DFT results

* gaseous Co(vtms)(CO)(NO)⁻, doublet, anion of: carbonyl(nitrosyl)(vinyltrimethylsilane)cobalt: ωB97X-D3(BJ) Hirshfeld spin population on the carbonyl ligand 0.23, Hirshfeld spin population on the nitrosyl ligand 1.40